Computed values

formula & symmetry & system & theory & remark & result & experiment \\
\hline
HfSiO4 & I41/amd & vanadium (V, which isn't a vacancy) on Hf's site, charge 0, spin 1/2, about D2d symmetry, nucleus: Si with 4 O at 1.63 Å, 3.55 Å from the atom with the most spin, mean of 4 alike & DD-PBE0 on HSE06 geometries & the isotropic part lacks core polarization & isotropic ²⁹Si hyperfine coupling a 1.41 MHz; axial ²⁹Si hyperfine coupling b (A∥ = a + 2b) 0.20 MHz & - \\
α-cristobalite SiO2(101) with 4.9 single silanols per nm² & - & band of the torsion of OH bonded to Si (one mode per cell) at the reacting site before the step Hf-O-H* + SiH(NMe2)3 → Hf-O-SiH(NMe2)2* + HNMe2 (earlier: HfCl4 binds at O-H and loses Cl as HCl, then H2O replaces the grafted group's Cl with OH, releasing HCl (three times)), 1.6 nm² cell & DFT (PBEsol) & not checked against measurements; rough, from few k-points & infrared intensity (per cell, summed over both in-plane directions) 77 km/mol & - \\
the reaction HfCpN* → Hf(Cp)* + N* on Hf/N-terminated HfN(100) & - & - & r2SCAN+rVV10//rev-vdW-DF2 & this method puts whole depositions too far uphill & reaction energy (each species adsorbed separately) 2.40 eV & - \\
W-on-Hf substitution near the interface between an amorphous HfO2 overlayer and a WS2 monolayer & - & distance to interface 1 = 2.8 Å, in a-HfO2, O coordination number 6 & HISS & one site in one model; one charge is only metastable; not converged with the cell's size; the same calculation in HSE06 missed its lab check & transition level above valence band of monolayer WS2 (+1/0) 3.17 eV & - \\
amorphous mixed oxide of indium, gallium and zinc in the atomic proportions 3:1:2 & - & O atom (neighbours Zn at 1.93 Å (which has 4 O), Zn at 2.11 Å (4 O), In at 2.18 Å (5 O), In at 2.33 Å (5 O); 2.49 Å from the defect) at an O vacancy (charge +2; the missing O was bonded to 1 In and 3 Zn; nearest metals Zn at 2.2 Å, In at 2.3 Å, Zn at 2.5 Å, Zn at 2.5 Å and Zn at 3.4 Å) & LAK with a full core hole on r2SCAN geometries & such values missed their lab check; a learned potential made the glass & shift of the onset of the O K-edge absorption (relative to the same atom without the defect) 0.24 eV; shift of the centroid of the O K-edge absorption (relative to the same atom without the defect) 0.04 eV & - \\
rhombohedral bismuth triselenide & - & Mo at the Bi position, chemical potentials referenced to the elemental phases & hybrid DFT (HSE06) & a hybrid suits this metal reservoir poorly; not checked against measurements & formation energy with Fermi level in mid gap 0.09 eV; most stable charge with Fermi level in mid gap 0.00 e; formation energy with Fermi level at valence band top (charge +1) -0.04 eV; formation energy with Fermi level at valence band top (charge 0) 0.09 eV & - \\
the gas-phase dissociative electron attachment e⁻ + SiCl3(hfac) → SiCl3⁻ + hfac & - & hfac: hexafluoroacetylacetonato & ωB97M-V//ωB97X-D3(BJ) & not checked against measurements & thermochemical threshold energy at 0 K 1.27 eV & - \\
monoclinic hafnium dioxide & P21/c & S at the O position complexed with an O vacancy, O sites: CN = 3 to Hf, d_avg = 2.08 Å, and CN = 3 to Hf, d_avg = 2.08 Å, M = 0 μB (q = 0), 1 μB (q = -1), metastable at q = 0 & HISS & one charge is never the lowest (negative U); such values missed their lab check & vertical photoionization energy (electron release from charge -1) 1.46 eV & - \\
breakdown of CH2C already adsorbed on Co/Si-terminated CoSi2(110) into CH2* and adsorbed C & - & - & RPBE//rev-vdW-DF2 & not checked against measurements & reaction energy (each species adsorbed separately) 0.16 eV & - \\
TiN (titanium mononitride) & Fm-3m & (243) surface plane, stepped surface vicinal to N-ended (111), unreconstructed, first excited edge termination in PBEsol at mid-range μ, 2-fold coordinated N as least-coordinated atom, stoichiometric edge & DFT (PBEsol) & not checked against measurements & work function 6.46 eV & TiN (Fm-3m): work function = 4.7 eV \\
Mo (molybdenum) & Im-3m & (100) cleavage through a layer of substitutional Cd on Mo sites, 2.52 Cd atoms/nm² (1 per 4 primitive surface cells), charge-neutral supercell, cleaved between atomic layers 1.58 Å apart & r2SCAN+rVV10 on r2SCAN geometries & the same calculation in r2SCAN missed its lab check; r2SCAN probably overstates the clean faces' magnetism & change in the relaxed work of separation per Cd atom (its segregation energy from the crystal to the new surface, negative if it embrittles) -3.07 eV; relative change in the relaxed work of separation (from the pure crystal's) -16.5 % & - \\
the reaction Si3H8* → SiH3SiH2SiH2* + H* on Ru/Si-terminated CsCl-type RuSi(110) precovered with 12.3 O per nm² & - & 0.97 nm² cell & rev-vdW-DF2 & this method missed its lab check on clean surfaces' barriers; the layer has a lower arrangement that the search missed; the surface itself rearranges; counts from the reactant's rearranged layer; the search may have missed a lower arrangement of the layer; may include a further rebuilding of the surface; any barrier to entering the layer is left out & energy of the transition state relative to the gas-phase reactant 0.09 eV & - \\